Al₂Pd₅Y(100) surface (I4/mmm), 8.2 Å film by MACE-MPA-0 (machine-learned potential) → surface energy σ 1.4 J/m²
CdAuKS₂(010) surface (P2/c), 10.7 Å film by r²SCAN+rVV10 → surface energy σ 0.6 J/m²
Co3Al4 (R3m), (11-20) surface, 6.8 Å film by PBEsol → surface energy σ 1.7 J/m²
Zn₃NiY(001) surface (P2₁/m), 13.0 Å film by SevenNet-l3i5 (machine-learned potential) → surface energy σ 0.9 J/m²
BiInS₂(100) surface (P2₁/m), 12.5 Å film by PBEsol → surface energy σ 0.3 J/m²
cesium tribromide (CsBr₃) (Pnma), (010) surface, 13.1 Å film by r²SCAN+SOC (remark: doubtful: it includes the strain energy of another functional's geometry) → surface energy σ 0.1 J/m²
CaCu9Cd2 (P4/mbm), (100) surface, 8.3 Å film by PET-OMat-S (machine-learned potential) → surface energy σ 1.3 J/m²
AlInSc₄(11-20) surface (P-6m2), 9.8 Å film by SOGGA (remark: doubtful: it includes the strain energy of another functional's geometry) → surface energy σ 1.4 J/m²
ZrPdSi (P-62m), (10-10) surface, 22.8 Å film by r2SCAN → surface energy σ 2.3 J/m²
RhRuZrHf(110) surface (F-43m), 6.9 Å film by PBEsol → surface energy σ 2.0 J/m²
PbTe₂(001) surface (Pnnm), 4.7 Å film by HISS+SOC (remark: doubtful: it includes the strain energy of another functional's geometry) → surface energy σ 0.1 J/m²
dicopper tin trisulfide (Cu₂SnS₃) (Imm2), (010) surface, 5.7 Å film by LDA (remark: doubtful: it includes the strain energy of another functional's geometry) → surface energy σ 0.5 J/m²
Ba₆O₅F(010) surface (C2/m), 17.4 Å film by r²SCAN+D3(BJ) → surface energy σ 1.1 J/m²
Nb4InTe4Se4 (F-43m), (001) surface, 16.5 Å film by r²SCAN+D3(BJ)-ATM (remark: doubtful: it includes the strain energy of another functional's geometry) → surface energy σ 0.3 J/m²
IrGe(100) surface (Pnma), 5.6 Å film by PBEsol → surface energy σ 2.4 J/m²
PdHfSb(010) surface (Pnma), 4.4 Å film by BLYP (remark: doubtful: it includes the strain energy of another functional's geometry) → surface energy σ 0.3 J/m²
HgPd(001) surface (P2₁3), 13.0 Å film by HSE06 (remark: doubtful: it includes the strain energy of another functional's geometry) → surface energy σ 0.7 J/m²
In₃NiRh₂Mg₃(10-10) surface (P-62m), 13.1 Å film by PBEsol → surface energy σ 1.4 J/m²
Cu₃Ag₄(001) surface (I4/mmm), 12.6 Å film by PBEsol → surface energy σ 1.1 J/m²
SrYAgSSe2 (Cmcm), (110) surface, 3.9 Å film by r2SCAN → surface energy σ 0.7 J/m²
Al₅Sc₄Mg(101) surface (P4/mmm), 9.3 Å film by r2SCAN → surface energy σ 1.5 J/m²
Zn₄Ag₃Rh(110) surface (P4/mmm), 8.6 Å film by HSE06 (remark: doubtful: it includes the strain energy of another functional's geometry) → surface energy σ 1.1 J/m²
Ag3Al5 (P4/mmm), (110) surface, 10.1 Å film by PBEsol → surface energy σ 1.1 J/m²
Y₂NBi(100) surface (P4/nmm), 6.8 Å film by HSEsol (remark: doubtful: it includes the strain energy of another functional's geometry) → surface energy σ 1.2 J/m²